* manganese tungstate (MnWO4) (space group No. 2), chromium substituting for manganese, on 1 of 6 sublattice sites: PBEsol+DMFT maximum long-time d-shell magnetic moment in the paramagnetic phase 4.721 Bohr magnetons, largest instantaneous d-shell moment m$_{inst}$ 4.752 Bohr magnetons
* In$_2$ZrSe$_3$ (space group #11), two-dimensional (2D) nanosheet, 1 layer thick: r²SCAN+rVV10 energy of cleavage 0.4 J/m2
* La2NiTiO6 (space group P21/c), (010) surface, 11.1 Å film: optPBE-vdW (remark: doubtful) electron affinity 4.4 eV
* Ru$_3$Ga (space group #194): PBEsol (remark: doubtful: the cell is unstable against strain in DFT) C$_{44}$ 39.11 GPa, polycrystalline Poisson's ratio ν (Hill average) 0.454
* Ta$_5$Ti$_3$C$_8$ (space group #21), magnesium substituting for titanium (site 2 of 2), 1-in-6 replacement: SCAN+rVV10 density of states N(E) averaged over approximately E$_F$ ± 0.4 eV 0.261 states/eV per atom
* AgCuS (space group #63), selenium substituting for sulfur, 1-in-8 replacement: PET-MAD-S 1.6 (machine-learned potential) ΔE$_{sub}$ 0.2 eV
* TaOsSb (space group F-43m), (110) surface, 13.1 Å film: PET-MAD-S 1.6+D3(BJ) (machine-learned potential) surface energy σ 2.5 J/m2
* Rh$_3$Pd (space group #123): r2SCAN density of states N(E) averaged over approximately E$_F$ ± 0.2 eV 1.437 states/eV per atom, average electron speed at the Fermi level 3.672 10⁵ m/s
* RbBiF$_6$ (space group #148): TM (remark: doubtful: it includes the strain energy of another functional's geometry) formation energy per atom -2.3 eV per atom
* C15 TaCo$_2$, ruthenium substituting for cobalt, 1-in-16 replacement: PBEsol ΔE$_{sub}$ 0.3 eV
* Pt$_5$Ni$_4$Cu (space group #123), (110) facet, t$_{film}$ = 7.6 Å: r²SCAN+rVV10 magnetic moment 0.6 μB per atom
* Mn$_2$Rh$_6$B (space group #225), neutral boron-site vacancy, periodic cell with 36 atoms: r2SCAN (remark: doubtful) total spin moment m$_s$ of the cell 32.37 Bohr magnetons
* Au$_3$In$_4$Sb$_2$ (space group #156): r2SCAN density of states N(E) averaged over approximately E$_F$ ± 0.4 eV 0.328 states/eV per atom
* Nb$_2$VAu (space group #123), (110) facet, t$_{film}$ = 4.6 Å: r2SCAN surface energy σ 1.9 J/m2
* Zr$_4$Zn$_3$Al (space group #123), neutral aluminum-on-zinc antisite (site 1 of 2), periodic cell with 32 atoms: PBEsol density of states N(E) averaged over approximately E$_F$ ± 0.4 eV 0.720 states/eV per atom
* CaCo$_2$SiP (space group #107), (100) facet, t$_{film}$ = 7.6 Å: v2-sregTM electron work function 4.2 eV